Calculated properties

| formula | space group | case | functional | calculated electronic band gap [eV] |
|---|---|---|---|---|
| Sn2PbSi | I-42d, no. 122 | uniaxial strain ∥ [110]: +2% | r2SCAN+SOC | 0.00 |
| Al3Ni2 | Immm, no. 71 | (100) plane strained biaxially by +1% | BEEF-vdW | 0.00 |
| CaMg2Cu3 | P4/mmm, no. 123 | - | HSE06 hybrid DFT | 0.00 |
| CsIn2NbTe4 | I-42m, no. 121 | - | DFT (PBEsol) | 0.96 |
| hexagonal Sb2Te | - | (10-10) plane strained biaxially by -0.75% | HSE06+D3(BJ) | 0.00 |
| BaSrAl4S4Se4 | C222, no. 21 | - | DD-RSH-CAM | 5.12 |
| AlInPSb | Cm, no. 8 | - | GW (G0W0 from HSE06) | 1.54 |
| NiCu2Al | F-43m | - | HSE12s | 0.00 |